Calculated properties

1. Ru2Ge3 in Pbcn, (100) surface, ending in Ge over Ge and Ru: DFT (r2SCAN) work function 4.8 eV